DFT results

## Be2Sn2PAs3 (C2)
hybrid DFT (HSE06) results
computed minimum direct band gap: 1.534 eV